1. orthorhombic B6 Ti3 V2 [Cmmm]: r²SCAN plasma energy 4.02 eV, root-mean-square Fermi velocity 3.75 ×10⁵ m/s, interconnect figure of merit ρλ 12.6 ×10⁻¹⁶ Ω m², ħω_p,min 3.31 eV, largest principal plasma frequency 4.86 eV, ρλ product along the best axis 8.68 ×10⁻¹⁶ Ω m²
2. monoclinic As1 Pd1 Se4 [P2/m]: r2SCAN+rVV10 plasma energy 2.70 eV, root-mean-square Fermi velocity 3.82 ×10⁵ m/s, interconnect figure of merit ρλ 27.9 ×10⁻¹⁶ Ω m², ħω_p,min 2.51 eV, largest principal plasma frequency 2.86 eV, ρλ product along the best axis 24.7 ×10⁻¹⁶ Ω m²
3. cubic Cu1 Fe4 Hf1 [F-43m]: r²SCAN plasma energy 3.55 eV, root-mean-square Fermi velocity 4.22 ×10⁵ m/s, interconnect figure of merit ρλ 18.8 ×10⁻¹⁶ Ω m², charge-current spin polarization Pj 54 %
4. monoclinic As1 La4 Se2 Si1 [P2/m]: r2SCAN+rVV10 plasma energy 3.29 eV, root-mean-square Fermi velocity 6.67 ×10⁵ m/s, interconnect figure of merit ρλ 30.5 ×10⁻¹⁶ Ω m², ħω_p,min 3.25 eV, largest principal plasma frequency 3.32 eV, ρλ product along the best axis 29.9 ×10⁻¹⁶ Ω m²
5. orthorhombic Ag1 In1 Sr1 Zn2 [Imm2]: r²SCAN plasma energy 5.83 eV, root-mean-square Fermi velocity 7.83 ×10⁵ m/s, interconnect figure of merit ρλ 12.1 ×10⁻¹⁶ Ω m², ħω_p,min 5.26 eV, largest principal plasma frequency 6.10 eV, ρλ product along the best axis 10.5 ×10⁻¹⁶ Ω m²
6. monoclinic Ga3 Rh2 Sc2 [C2/m]: r²SCAN plasma energy 3.95 eV, root-mean-square Fermi velocity 4.66 ×10⁵ m/s, interconnect figure of merit ρλ 16.3 ×10⁻¹⁶ Ω m², ħω_p,min 3.45 eV, largest principal plasma frequency 4.49 eV, ρλ product along the best axis 14.1 ×10⁻¹⁶ Ω m²
7. tetragonal Au1 Pt3 Sr2 Zn4 [P-4m2]: r²SCAN plasma energy 4.45 eV, root-mean-square Fermi velocity 6.69 ×10⁵ m/s, interconnect figure of merit ρλ 17.5 ×10⁻¹⁶ Ω m², ħω_p,min 3.12 eV, largest principal plasma frequency 4.98 eV, ρλ product along the best axis 14.2 ×10⁻¹⁶ Ω m²
8. Sc3Ru2Zn [P4/mmm]: r²SCAN plasma energy 5.57 eV, root-mean-square Fermi velocity 5.72 ×10⁵ m/s, interconnect figure of merit ρλ 9.60 ×10⁻¹⁶ Ω m², ħω_p,min 5.55 eV, largest principal plasma frequency 5.61 eV, ρλ product along the best axis 9.13 ×10⁻¹⁶ Ω m²